Calculated properties

amorphous In-Ga oxide (In:Ga = 1:2), O atom (bonded to 3 Ga; 2.52 Å from the defect) at interstitial H (charge -1; as H on metal; nearest metals Ga at 1.5 Å, Ga at 2.1 Å, In at 2.8 Å, Ga at 2.8 Å and In at 2.9 Å)
functional: LAK on r2SCAN geometries
remark: such values missed their lab check; a learned potential made the glass; usually not the lowest form at this charge
electric quadrupole coupling constant C_Q of the O-17 nucleus: 4.74 MHz

amorphous InGaZnO4 of low density (5.53 g/cm³), O atom (bonded to 1 In and 2 Ga; 2.76 Å from the defect) (the lower in coupling of 2 such) at an O vacancy holding one H (charge +1; as H on metal; the missing O was bonded to 2 In, 1 Ga and 1 Zn; nearest metals Ga at 1.7 Å, Zn at 2.0 Å, In at 2.6 Å, In at 2.9 Å and Ga at 3.2 Å)
functional: LAK on r2SCAN geometries
remark: such values missed their lab check; a learned potential made the glass
electric quadrupole coupling constant C_Q of the O-17 nucleus: 5.13 MHz